First-principles data

BaRhIrSn2 (P4/nmm, tetragonal), (100) surface plane, d_slab = 9.2 Å by r2SCAN+SOC (remark: doubtful: it includes the strain energy of another functional's geometry) => surface energy 0.9 J/m²
MgCuP (P6_3mc, hexagonal), (11-20) surface plane, d_slab = 9.9 Å by DFT-PBEsol (remark: doubtful: the cells may differ in a second way, such as a distortion that only some of them made, so their differences needn't come from the stated change) => surface energy 0.9 J/m²
IrTe5 (C2/m), (010) surface, 4.1 Å film by DFT-HSE06 (remark: doubtful: it includes the strain energy of another functional's geometry) => surface energy 0.3 J/m²
HfMoO4 (Cmmm, orthorhombic), (100) surface plane, d_slab = 6.7 Å by r2SCAN+rVV10 (remark: doubtful: it includes the strain energy of another functional's geometry) => surface energy 1.3 J/m²
LaZnSi (P63/mmc), (11-20) surface, 6.3 Å film by HSE12s (remark: doubtful: it includes the strain energy of another functional's geometry) => surface energy 1.3 J/m²
RuGeSi (P4/nmm, tetragonal), (001) surface plane, d_slab = 10.7 Å by mBEEF (remark: doubtful: it includes the strain energy of another functional's geometry) => surface energy 1.2 J/m²
IrPt (I4_1/amd, tetragonal), (001) surface plane, d_slab = 7.8 Å by DFT-HSE06 (remark: doubtful: it includes the strain energy of another functional's geometry) => surface energy 2.7 J/m²
Hf2Ni2Zn3 (C2/m, monoclinic), (100) surface plane, d_slab = 8.2 Å by HISS+SOC (remark: doubtful: it includes the strain energy of another functional's geometry) => surface energy 2.1 J/m²
CoPd2 (I4/mmm, tetragonal), (001) surface plane, d_slab = 5.5 Å by DFT-PBEsol => surface energy 1.8 J/m²
Sc3NiC4 (Immm, orthorhombic), (100) surface plane, d_slab = 8.5 Å by WC (remark: doubtful: it includes the strain energy of another functional's geometry) => surface energy 2.5 J/m²
Pb3SnSe4 (P4/mmm, tetragonal), (110) surface plane, d_slab = 15.1 Å by DFT (LDA) (remark: doubtful: it includes the strain energy of another functional's geometry) => surface energy 0.3 J/m²
hexagonal BaBr2, (10-10) surface plane, d_slab = 21.9 Å by vdW-DF-cx (remark: doubtful: it includes the strain energy of another functional's geometry) => surface energy 0.4 J/m²
ordered PbSe0.4Te0.6 (I4/mmm, tetragonal), (100) surface plane, d_slab = 4.5 Å by DFT-HSE06 (remark: doubtful: it includes the strain energy of another functional's geometry) => surface energy 0.2 J/m²
MnFe2 (Fmmm, orthorhombic), (001) surface plane, d_slab = 17.9 Å by PET-OMat-S (machine-learned potential) => surface energy 2.5 J/m²
LiSrZnF6 (P312, trigonal), (11-20) surface plane, d_slab = 10.3 Å by HSE12s (remark: doubtful: it includes the strain energy of another functional's geometry) => surface energy 0.4 J/m²
Ba4Sr2Ca3 (C2/m, monoclinic), (010) surface plane, d_slab = 7.0 Å by DFT-PBEsol => surface energy 0.4 J/m²